Within DFT (PBE), rock salt MnS (remark: not the ground state) is found to have a density of states within about 0.2 eV of the Fermi level of 0.526 states/eV per atom, a mean Fermi velocity of 5.456 10⁵ m/s, a spin polarisation near the Fermi level of -5.47 % and a largest spin moment on one atom of 4.078 μB. Experiment gives it an ordered moment of 5 μB (α, for Mn, low temperature, neutron diffraction).